DFT results

Task: estimate the r2SCAN result for TiNb3In2C2 [P3m1].
Answer: intensity reflection coefficient at 450 nm 51 %, intensity reflection coefficient at 550 nm 48 %, intensity reflection coefficient at 633 nm 47 % and intensity reflection coefficient at 650 nm 47 %

Task: estimate the r2SCAN result for MgPdPtAu [Pmmm].
Answer: avg. Im ε_inter for λ from 800 to 2500 nm 22

Q: What does r2SCAN+U give for Ag2Mn3P4O14 [P-1]?
A: The C24 is 2.2 GPa, the C25 is 3.4 GPa, the C26 is 7.4 GPa, the C34 is -2.2 GPa, the C35 is 2.7 GPa and the C36 is -6.5 GPa.

Task: estimate the r2SCAN+rVV10 shifted to the HSE06 gap result for Zr2La2O5Te2 [I4/mmm].
Answer: n⊥c (λ = 589 nm) 2.75 and refractive index along the c axis at 589 nm 2.65